zinc-blende ZnS (space group F-43m), Mo on Zn's site by DFT (r2SCAN) -> Bader charge on Mo for defect charge state q = +2 1.53 e, Bader charge on Mo for defect charge state q = -2 0.82 e